Simulation summary

Calculations on AgBO4Zn2 [I-42m, no. 121] with HSE12 yield a calculated minimum vertical band gap of 3.644 eV and a hole effective mass m_h* harmonically averaged over directions of 1.312 mₑ.